Simulation summary

Within r2SCAN meta-GGA, YNbB3 (P21/m) is found to have a dNN(B–B) of 1.76 Å, a first-neighbor distance r(Nb–B) of 2.36 Å and a first-neighbor distance r(Y–B) of 2.66 Å.
Within r2SCAN+rVV10, Ba2PtAuAs2 (P-6m2, no. 187) is found to have a first-neighbor distance r(Au–As) of 2.55 Å, a first-neighbor distance r(Pt–As) of 2.55 Å and a first-neighbor distance r(Ba–Pt) of 3.41 Å.
Y6TcI10 (P-1, no. 2) was studied in r2SCAN+rVV10, where its first-neighbor distance r(Y–Tc) equals 2.68 Å and its first-neighbor distance r(Y–I) equals 3.02 Å.
Nb6Ru5Cu (Immm, no. 71) was studied in r2SCAN meta-GGA, where its first-neighbor distance r(Nb–Ru) equals 2.68 Å and its first-neighbor distance r(Nb–Cu) equals 2.76 Å.
PrCrO4Cl (C2/m, no. 12) was studied in r2SCAN meta-GGA, where its first-neighbor distance r(Cr–O) equals 1.61 Å, its first-neighbor distance r(Pr–O) equals 2.44 Å and its first-neighbor distance r(Pr–Cl) equals 2.81 Å.
Within r2SCAN+U, Ag2PbPuCl8 (P-1, no. 2) is found to have a first-neighbor distance r(Ag–Cl) of 2.60 Å, a first-neighbor distance r(Pu–Cl) of 2.63 Å and a first-neighbor distance r(Pb–Cl) of 2.79 Å.
Within r2SCAN+U, AlVO3 (Pnma) is found to have a first-neighbor distance r(Al–O) of 1.85 Å and a first-neighbor distance r(V–O) of 1.99 Å.
Pt2Cu5Ga (Pbam, no. 55) was studied in r2SCAN meta-GGA, where its first-neighbor distance r(Pt–Ga) equals 2.55 Å and its dNN(Cu–Cu) equals 2.58 Å.
Co2IrBr8 (P-1, no. 2) was studied in r2SCAN+U+rVV10, where its first-neighbor distance r(Ir–Br) equals 2.46 Å and its first-neighbor distance r(Co–Br) equals 2.50 Å.
Sc6C2OS3 (C2/m, no. 12) was studied in r2SCAN meta-GGA, where its first-neighbor distance r(Sc–C) equals 2.31 Å, its first-neighbor distance r(Sc–O) equals 2.36 Å and its first-neighbor distance r(Sc–S) equals 2.57 Å.
Within r2SCAN meta-GGA, Y2(SeO3)3 (P63/m) is found to have a first-neighbor distance r(Se–O) of 1.68 Å and a first-neighbor distance r(Y–O) of 2.18 Å.
Hf12InAl3 (P4/mmm, no. 123) was studied in r2SCAN meta-GGA, where its first-neighbor distance r(Hf–Al) equals 3.04 Å, its dNN(Hf–Hf) equals 3.05 Å and its first-neighbor distance r(Hf–In) equals 3.07 Å.
Within r2SCAN+rVV10, Ga2Se2S (I4_1md, no. 109) is found to have a first-neighbor distance r(Ga–S) of 2.23 Å and a first-neighbor distance r(Ga–Se) of 2.41 Å.
LaAu5Zn (I-4m2, no. 119) was studied in r2SCAN meta-GGA, where its first-neighbor distance r(Au–Zn) equals 2.67 Å, its dNN(Au–Au) equals 2.81 Å and its first-neighbor distance r(La–Au) equals 3.08 Å.
Ba3Ga2 (Cmmm, no. 65) was studied in r2SCAN meta-GGA, where its dNN(Ga–Ga) equals 2.61 Å and its first-neighbor distance r(Ba–Ga) equals 3.50 Å.
C5H16CrN2O4 (P-1, no. 2) was studied in r2SCAN+rVV10, where its first-neighbor distance r(N–H) equals 1.04 Å, its first-neighbor distance r(H–C) equals 1.09 Å, its dNN(C–C) equals 1.53 Å and its first-neighbor distance r(Cr–O) equals 1.61 Å.
Ag3IrF8 (C2, no. 5) was studied in r2SCAN meta-GGA, where its first-neighbor distance r(Ir–F) equals 1.91 Å and its first-neighbor distance r(Ag–F) equals 2.12 Å.
Within r2SCAN meta-GGA, La2MgZn3Ge4 (P-4m2, no. 115) is found to have a first-neighbor distance r(Zn–Ge) of 2.46 Å, a first-neighbor distance r(Mg–Ge) of 2.67 Å and a first-neighbor distance r(La–Ge) of 3.27 Å.
Ti4Co2Ga5 (P2/m, no. 10) was studied in r2SCAN meta-GGA, where its first-neighbor distance r(Ti–Co) equals 2.43 Å, its first-neighbor distance r(Co–Ga) equals 2.49 Å and its dNN(Ga–Ga) equals 2.61 Å.
Within r2SCAN meta-GGA, Ir3Cu (C2/m, no. 12) is found to have a first-neighbor distance r(Ir–Cu) of 2.64 Å and a dNN(Ir–Ir) of 2.66 Å.
CaAu6Zn2 (P6/mmm) was studied in r2SCAN meta-GGA, where its first-neighbor distance r(Au–Zn) equals 2.63 Å and its first-neighbor distance r(Ca–Au) equals 3.14 Å.
Sr5FeMo4O15 (P1) was studied in r2SCAN+U, where its first-neighbor distance r(Mo–O) equals 1.90 Å, its first-neighbor distance r(Fe–O) equals 1.95 Å and its first-neighbor distance r(Sr–O) equals 2.60 Å.
MgTiO(BO3) (P2_1/c, no. 14) was studied in r2SCAN+U, where its first-neighbor distance r(B–O) equals 1.34 Å, its first-neighbor distance r(Ti–O) equals 1.96 Å and its first-neighbor distance r(Mg–O) equals 2.01 Å.
Ca3Ag2Ge (P-3m1) was studied in r2SCAN meta-GGA, where its first-neighbor distance r(Ca–Ge) equals 3.08 Å and its first-neighbor distance r(Ca–Ag) equals 3.10 Å.